ωB97M-V without VV10//ωB97X-D3(BJ) run on gaseous NiPr2, name: diisopropylaminyl radical finished: μ_tot = 1.52 D
RPBE ΔSCF on r2SCAN+rVV10 geometries run on bare (111)-oriented iridium surface, C atom (bonded to H, 2 C and Hf; one of 5 alike) of intact adsorbed HfCp(NMe2)3, θ = 0.98 nm⁻² (remark: not checked against measurements; the hole is probably overscreened in this small cell; a charge-transfer final state, so the main line may lie higher) finished: core-level C 1s binding-energy shift (relative to C bonded to H, 2 C and Hf in gaseous HfCp(NMe2)3, after adding the adsorbate-free surface's work function) = 0.53 eV
r2SCAN meta-GGA run on N_O defect in a-Ga-Zn-O (Ga/Zn = 1/5), O site, d(O–Zn) = 1.82, 2.05, 2.12, 2.18 Å in the pristine structure (remark: a learned potential made the glass; not checked against measurements, and a related check on crystals missed; a single hole may be bound too weakly; one site in one model) finished: charge-state transition level (0/1−) under the CBM = 0.67 eV, charge-state transition level (0/1−) referenced to the VBM = 0.63 eV
DFT (PBEsol) run on pseudomorphic Rh on bare MgO(100) (remark: the same calculation in r2SCAN+rVV10 missed its lab check on wetting) finished: formation energy per atom of monolayer 1 relative to the unstrained bulk metal (negative = wetting) = 2.60 eV, energy per atom to add ML 2, referenced to strain-free bulk metal = -0.08 eV, energy per atom to add ML 3, referenced to strain-free bulk metal = 0.26 eV, energy per unit area to cover the bare substrate with one monolayer taken from the bulk metal = 4.74 J/m^2, binding energy per atom of the first monolayer relative to free atoms (positive = bound) = 4.07 eV
r2SCAN+rVV10//rev-vdW-DF2 run on adsorbed cyclo[CH(SiH3)CHCHCHCH] on the Si-terminated CoSi2(111) surface (remark: the same calculation in rev-vdW-DF2 missed its lab check on binding energies) finished: Gibbs adsorption energy within the harmonic approximation at 200 °C and 10 Pa = 0.44 eV, Gibbs adsorption energy within the harmonic approximation at 300 °C and 10 Pa = 0.72 eV, Gibbs adsorption energy within the harmonic approximation at 400 °C and 10 Pa = 1.00 eV
harmonic transition-state theory on RPBE//rev-vdW-DF2 run on the reaction Al(CH3)2Cl* + CuI* → Al(CH3)2ClI* + Cu* on Al-terminated θ-CuAl2(001) (remark: the surface itself rearranges; only an estimate, as no saddle converged) finished: log10(k_rev/s⁻¹) at 300 °C, per site at unit coverages = 7.7
rev-vdW-DF2//r2SCAN+rVV10 run on HfF4(100) surface, reaction Hf(hfac)3* + F* → Hf vacancy + HfF(hfac)3(g) at a top Hf atom (originally bonded to 6 F), lateral cell area of 1.52 nm² (remark: not checked against measurements; a state may be metastable; crowded by its periodic images) finished: energy required for desorption of the etch product = 1.89 eV
PBEsol ΔSCF on r2SCAN geometries run on monoclinic HfO2 in P21/c, hydrogen-sulfur pair (H_i–S_O), charge -1, on the O site with 3 Hf at 2.04 to 2.14 Å, atom: S with 5 Hf at 2.38 to 3.14 Å and 9 O at 2.62 to 3.07 Å, part of the defect (remark: such values missed their lab check, which had only other elements) finished: S 2p binding energy minus that of sulfur substituting for oxygen in charge state 0 = -0.18 eV
rev-vdW-DF2 run on decomposition of surface-bound SiH4 to surface-bound SiH3 and hydrogen adatom on Ru(10-11) (remark: this method missed its lab check; a stray imaginary mode, so a lower structure may lie near; it probably has a faster way to split; no saddle was found on the path; further bonds break past the saddle) finished: barrier along the proposed path, relative to the adsorbed reactant = 0.00 eV, maximum energy along the proposed reaction path, relative to the gas-phase reactant = -2.22 eV
r2SCAN on r2SCAN+rVV10 geometries run on uncovered (100) face of Si0.5Ge0.5, reconstructed into asymmetric dimers with primitive (2×2) periodicity, Si atom (in C3H9Si; bonded to 3 C, and to Ge of the surface) of reacted SiMe3Cl (split into C3H9Si (on Ge) and Cl (on Si)), θ = 0.82 nm⁻² (remark: one random arrangement of the alloy; other products may be lower) finished: ground-state q_Bader(Si) = 2.40 e, Bader charge of Si with the core hole (hole charge included) = 1.27 e, extra electrons in the adsorbate's Bader volumes with the core hole relative to the ground state (overestimate of charge transfer) = 0.79
HSE06 on r2SCAN geometries run on amorphous In-Ga-Zn oxide (In:Ga:Zn = 5:1:3), O atom (bonded to 3 In and 1 Ga; 2.50 Å from the defect) at interstitial H (charge -1; as H on metal; nearest metals In at 1.9 Å, In at 2.1 Å, Ga at 2.2 Å, Zn at 3.0 Å and Zn at 3.1 Å) (remark: such values missed their lab check; a learned potential made the glass; usually not the lowest form at this charge) finished: C_Q (e²qQ/h) of ¹⁷O = 2.43 MHz
r2SCAN+rVV10 run on wurtzite GaN doped with 8.33% Lu on the cation sites, Ga44Lu4N48 SQS (one configuration), (0001) film strained biaxially by 0%, homogeneous +P to -P or reverse switching through the layered hexagonal structure (remark: this method missed its lab check; real films switch at far lower fields) finished: theoretical intrinsic coercivity from the steepest slope of the polarization-reversal path, forward = 41.4 MV/cm, homogeneous-switching coercive field from the path's steepest slope, backward = 41.5 MV/cm
rev-vdW-DF2//r2SCAN+rVV10 run on uncovered Pt(110) surface, removal of one surface atom as Pt(g), lateral cell area of 0.87 nm² (remark: not checked against measurements; an upper bound; its electronic state is in doubt; r2SCAN+rVV10's magnetism here may be an artefact) finished: lowest removal energy found among the sites, with any ligands supplied by the surface = 5.86 eV
PBE0-D3(BJ) on r2SCAN+rVV10 geometries run on hydrogenated amorphous silicon carbonitride (SiCN:H) with 39% H (modelled as Si36N22C28H54), one triplet O2 molecule, at one cell's lowest site, centred 2.19 Å from the nearest atom of the undisturbed glass, closest contact O to H 2.48 Å (remark: not checked against measurements; the glass is a bond-switching model; the search can miss sites where the gas takes an electron or reacts) finished: incorporation energy E_inc (free-gas reference, negative means bound) = -0.12 eV
r2SCAN on r2SCAN+rVV10 geometries run on hydrogenated amorphous silicon carbonitride (SiCN:H) with 21% H (modelled as Si46N32C26H28), one Ne atom (remark: not checked against measurements; the glass is a bond-switching model; in some cells the top is approximate, as no saddle converged, or counted from a lower form of the glass) finished: median diffusion barrier over 5 cells (highest point on the lowest-barrier path through the glass, relative to the lowest-energy site) = 1.10 eV
RPBE ΔSCF on r2SCAN+rVV10 geometries run on bare (111)-oriented copper surface, C atom (bonded to 3 F and C) of intact adsorbed CF3COOH, θ = 1.14 nm⁻² (remark: not checked against measurements; a charge-transfer final state, so the main line may lie higher) finished: E_B(C 1s) + Φ(adsorbate-free surface) − E_B(C 1s, C bonded to 3 F and C in CF3COOH gas) = -1.97 eV
r2SCAN+rVV10 run on β-Si3N4(0001) (NH2: 6.0 nm⁻², NH: 6.0 nm⁻²), band of the symmetric N-H stretch of weakly hydrogen-bonded NH2 bonded to Si (3 modes per cell) at the reacting site before the step N-H* + Hf(OMe)4 → N-Hf(OMe)3* + MeOH, lateral cell size 1.5 nm² (remark: such values missed their lab check in r2SCAN+rVV10) finished: intensity-weighted harmonic frequency ΣI_iω_i/ΣI_i = 3499 1/cm, harmonic band position after H → D exchange = 2529 1/cm
r2SCAN meta-GGA run on amorphous In-Ga-Zn oxide (In:Ga:Zn = 2:1:2), Zn atom (bonded to 5 O; 3.87 Å from the defect) at interstitial H (charge +1; as a hydroxyl; nearest metals Ga at 2.4 Å, In at 2.4 Å, In at 2.7 Å, Zn at 2.8 Å and Zn at 3.0 Å) (remark: not checked against measurements; a learned potential made the glass; without the cell's charged background, about 0.2 eV higher per unit of positive charge; with the core hole its sign may differ) finished: Zn 1s binding energy shift in the initial-state approximation, relative to the Zn mean in the pristine film = -0.32 eV, Zn 1s BE shift (initial state only, same atom, defective minus pristine) = -0.21 eV
r2SCAN+rVV10 run on bare TiN(100), reaction [C4H9O3P]H* + RuO4 → [C4H9O3P]ORuO2(OH)* at a full inhibitor layer of butylphosphonic acid (bound by BuPO3H2 → PC4H10O3* + ½ H2; 5.6 per nm²), 1.78 nm² cell (remark: an unconfirmed saddle; its electronic state is in doubt) finished: reacting H–O bond distance at the saddle point = 1.09 Å, reacting C–O bond distance at the saddle point = 2.25 Å, reacting C–H bond distance at the saddle point = 1.49 Å
r2SCAN on r2SCAN+rVV10 geometries run on dried amorphous SiO2 surface with strained, exposed Si and a free OH density of 1.4 nm⁻², O atom (in C5HF6O2; bonded to C, and to Si of the surface) of reacted hexafluoroacetylacetone (enol) (split into C5HF6O2 (on Si) and H (on O)), θ = 0.69 nm⁻² (remark: one small patch, and a learned potential made the glass; the surface is metastable, as it has a lower form; other products may be lower) finished: ground-state q_Bader(O) = -1.38 e, Bader charge of O with the core hole (hole charge included) = -0.79 e, extra electrons in the adsorbate's Bader volumes with the core hole relative to the ground state (overestimate of charge transfer) = 0.13
harmonic transition-state theory on rev-vdW-DF2 run on the reaction Si2H6* + F* → SiH3SiH2* + HF* on Mo(111) (remark: this method missed its lab check on barriers; the path may rise further; only an estimate, as no saddle converged; further bonds break past the saddle) finished: log10 of the forward rate constant in site⁻¹ s⁻¹ at 200 °C and unit coverages = 11.3, log10 of the forward rate constant in site⁻¹ s⁻¹ at 300 °C and unit coverages = 11.4, log10 of the forward rate constant in site⁻¹ s⁻¹ at 400 °C and unit coverages = 11.5, log10(k_rev/s⁻¹) at 300 °C, per site at unit coverages = 10.8
transition-state theory with Eckart tunneling on ωB97M-V//ωB97X-D3(BJ) run on Ir(acac)(CO) + CH4 → IrH(acac)(CH3)(CO) (gas-phase oxidative addition), acac: acetylacetonate (remark: this method missed its lab check on rates; in ωB97M-V at 300 °C it's limited by collisions, so only an upper bound; overstated, as the saddle lies below the reactants; may be far slower at low pressure) finished: decadic logarithm of the fraction of reactive collisions in the infinite-pressure limit at 100 °C = 0.0, decadic logarithm of the fraction of reactive collisions in the infinite-pressure limit at 200 °C = 0.0, decadic logarithm of the fraction of reactive collisions in the infinite-pressure limit at 300 °C = 0.0, decadic logarithm of the fraction of reactive collisions in the infinite-pressure limit at 400 °C = 0.0
HSE06 hybrid DFT run on an O vacancy with added N near the interface of amorphous Al2O3 on amorphous InGaZnO4, 0.2 Å into the amorphous InGaZnO4 from interface 1 (remark: one site in one model) finished: total spin magnetization in charge state 0 = 1 Bohr magnetons, d(N–Ga), shortest bond of the N atom, q = 0 = 1.898 Å, IAO charge of the N atom, charge state 0 = -0.84 e, Hirshfeld spin population of the most spin-polarized atom, N, charge state 0 = 0.75 Bohr magnetons
rev-vdW-DF2 run on CHCHC(CHC)CHC/Co(0001) finished: closest C(ads)–Co(surf) contact = 1.83 Å, r_max(C–C), adsorbate-internal bonds = 1.47 Å
r2SCAN+rVV10 run on B-substituted Al0.75Sc0.25N in the layered hexagonal phase, kept flat, with B at 4.17% cation-site occupancy, unstressed, disorder represented by a single Al34Sc12B2N48 quasirandom cell finished: volume per cation = 20.96 Å^3, lattice parameter ratio c/a = 1.289
r2SCAN with HSE06 band edges run on BN in F-43m, arsenic dopant on a boron site (As_B) (remark: the host's gap may be too narrow) finished: charge-state transition level (1+/0) referenced to the VBM = 4.42 eV, charge-state transition level (1+/0) under the CBM = 1.37 eV
scalar-relativistic CCSD(T) run on isolated neutral Kr–Lu atom pair, lowest-energy electronic solution found, vs. two non-interacting atoms (remark: not checked against measurements) finished: interaction energy at a separation of 2 Å = 5.487 eV, interaction energy at a separation of 2.2 Å = 2.803 eV, interaction energy at a separation of 2.4 Å = 1.500 eV, interaction energy at a separation of 2.6 Å = 0.866 eV, interaction energy at a separation of 2.8 Å = 0.486 eV, interaction energy at a separation of 3.75 Å = 0.050 eV
a collision-limit estimate on CCSD(T)//PBE0-D3(BJ) run on the gas-phase reaction ZrI2 → ZrI + I (remark: not checked against measurements; a ground state's spin is unsure; spin-orbit coupling is treated only roughly) finished: log10 of an upper bound on the high-pressure rate constant in s⁻¹ at 200 °C = -27.5, log10 of an upper bound on the high-pressure rate constant in s⁻¹ at 300 °C = -19.9, log10 of an upper bound on the high-pressure rate constant in s⁻¹ at 400 °C = -14.7
RPBE run on interstitial C at the coincidence interface of C54 TiSi2(001) with Ru(0001), interface of 1:3 surface cells with one solute atom in each 0.79 nm², lattices rotated 29.9° relative to each other, Ru strain components 2% and 1.4%, shortest cell edge a and longest c (remark: the same calculation in r2SCAN missed its lab check; an idealized interface, with no sites tried inside the Ru; the conductor would break within itself first) finished: Rice-Wang ΔW_sep per solute, solute retained on the cleaved Ru surface (< 0 embrittling) = -1.44 eV
ωB97M-V//ωB97X-D3(BJ) run on gas-phase fragmentation of the SiClBrI⁻ anion to SiClBr⁻ and atomic iodine (remark: not checked against measurements) finished: energy change on dissociation at 0 K = 3.21 eV
DFT (PBEsol) run on zinc-blende SiC, calcium dopant on a carbon site (Ca_C), charge state +3, 1 unpaired electron, off-center Ca (remark: from a small supercell, whose images affect the defect strongly) finished: Ca self-force constant along the softest principal axis = 4.3 eV/Å², intermediate principal value of the onsite force-constant tensor Φ_ii of the calcium atom = 12.9 eV/Å², maximum principal value of the onsite force-constant tensor Φ_ii of the calcium atom = 20.7 eV/Å²
scalar-relativistic ωB97M-V run on isolated neutral Mg–Ar atom pair, lowest-energy electronic solution found, vs. two non-interacting atoms (remark: not checked against measurements) finished: interaction energy at a separation of 0.125 Å = 10899.2 eV, interaction energy at a separation of 0.15 Å = 7987.1 eV, interaction energy at a separation of 0.2 Å = 4642.1 eV, interaction energy at a separation of 0.25 Å = 2918.7 eV, interaction energy at a separation of 0.3 Å = 1967.2 eV, interaction energy at a separation of 0.35 Å = 1407.9 eV